Computed values

Calculations on ScPd2InGa2 [P-3m1] with r²SCAN yield a mean interband ε″ (800–2500 nm) of 33.

Calculations on ordered Hf1.5Zr0.5Zn [#123] with r²SCAN yield a mean interband ε″ (800–2500 nm) of 35.

Calculations on ScAlGe2 [#139] with r²SCAN yield a mean interband ε″ (800–2500 nm) of 48.

Calculations on Zr5TaSb2 [I4/mcm] with r²SCAN yield a mean interband ε″ (800–2500 nm) of 39.